Calculations on the reaction O-H* + Ru(EtCp)2 → O-Ru(EtCp)* + EtCpH (Ru(EtCp)2 = bis(ethylcyclopentadienyl)ruthenium) at a full inhibitor layer of bis(dimethylamino)dimethylsilane (bound by SiMe2(NMe2)2 + H* → SiC4H12N* + C2H7N; 2.0 per nm²), less one molecule per cell, on β-phase Si$_{3}$N$_{4}$(0001) covered by 6.0 OH and 6.0 NH per nm² (in-plane cell area 1.50 nm²) with r2SCAN+rVV10 (remark: not checked against measurements; from a constrained structure, not a true saddle; the slab has a lower form) yield a ΔE‡ relative to the separated reactants of 0.31 eV, an activation barrier relative to the adsorbed state of 1.46 eV and a ΔE$_{TS}$ = E$_{TS}$(with inhibitor) − E$_{TS}$(without inhibitor), best site on each surface of -0.54 eV.
Calculations on the reaction [C4H9S]* + MoO2Cl2 → Cl* + [C4H9S]MoO2Cl* at a full inhibitor layer of butanethiol (bound by BuSH → C4H9S* + ½ H2; 5.7 per nm²), less one molecule per cell, on pristine Ru(0001) (in-plane cell area 1.57 nm²) with r2SCAN+rVV10 (remark: not checked against measurements; from a constrained structure, not a true saddle; the top may be a constrained point on the way into the layer) yield a ΔE‡ relative to the separated reactants of -0.15 eV.